First-principles data

We ran DFT-r2SCAN on a Zn atom (bonded to 5 O; to 4 O without the defect; 3.27 Å from the defect) at an O vacancy holding one H (charge -1; as H on metal; the missing O was bonded to 1 In, 1 Ga and 2 Zn; nearest metals Ga at 1.5 Å, In at 1.9 Å, Zn at 2.2 Å, In at 3.0 Å and In at 3.6 Å) in amorphous In-Ga-Zn oxide (In:Ga:Zn = 2:1:2) (remark: such values missed their lab check; a learned potential made the glass; metals trap two of the electrons, and in HSE06 such forms are almost never as stable as charge +1; the sign means little, as η is near 1) and found that its quadrupole coupling C_Q of ⁶⁷Zn is 18.5 MHz and its field-gradient asymmetry η is 0.96.
We ran ωB97X-D3(BJ) on gaseous SiH3(NH2)⁺ (doublet, cation of: aminosilane) and found that its Hirshfeld charge on the Si atom is 0.54 e, its least positive Hirshfeld charge on one lone H on the central Si is -0.01 e, its most positive Hirshfeld charge on one lone H on the central Si is 0.00 e, its Hirshfeld charge on the amido ligand is 0.48 e, its Hirshfeld spin population on the Si atom is 0.06 and its lowest Hirshfeld spin population on one lone H on the central Si is 0.01.
When the reaction Ni(PMe3)* + PMe3(g) → Ni(PMe3)2* at the added Ni atom (originally bonded to 4 Cl) on (10-14) NiCl2 with one additional NiCl2 unit (1.44 nm² surface cell) is calculated with rev-vdW-DF2//r2SCAN+rVV10 (remark: not checked against measurements; another spin state is close in energy), the reaction energy of the ligand's uptake is -1.86 eV.
We ran optB88-vdW on rev-vdW-DF2 geometries on an ordered monolayer of the thiol C2H6S (R-SH → RS* + ½ H2, R = ethyl) on bare Ni(111) (3.85 molecules per nm², 1 per cell) (remark: this kind of calculation missed its lab check; such changes were mostly too negative; noisy by about 0.05 eV) and found that its change in work function on coating is -1.91 eV.
We ran r2SCAN on r2SCAN+rVV10 geometries on a C atom (in CH3Al; bonded to 3 H and Al) of the adsorbed product of the step N-H* + N-AlMe2* → (N)2AlMe* + CH4 (earlier: AlMe3 monomer binds at N-H and loses Me as CH4) on AlN(10-10), with one NH2 on each top Al and one H on each top N (coverage 1.08 per nm²) (remark: the product may have lower forms) and found that its Bader charge of C (ground state) is -0.68 e, its Bader charge of C (with the core hole, counting its charge) is -1.35 e and its adsorbate's gain of Bader electrons with the core hole (which overstates the charge transfer) is 0.15.
When the gas-phase ion-pair formation e⁻ + BCl3(PH3) → BCl3⁻ + PH3⁺ + e⁻ is calculated with CCSD(T)//ωB97X-D3(BJ) (remark: not checked against measurements), the thermochemical threshold energy at 0 K is 9.52 eV.
When tetragonal (P42/nmc) ZrO2 with uncompensated vacancies on 3.12% of the O sites (clamped to the polar phase's (111) plane at +2% biaxial strain, in its own lowest orientation, Zr32O62 cell) is calculated with DFT (LDA) (remark: not checked against measurements), the theoretical band gap (counting any defect levels) is 0.87 eV.
We ran RPBE on rescaled r2SCAN geometries on a free-standing 2.26 nm thick (110) film of CuAl2 (I4/mcm) (21 atomic layers, both faces Al-terminated and cut 1.35 Å above the next Al layer) (remark: this method missed its lab check on elements' work functions) and found that its work function is 4.32 eV.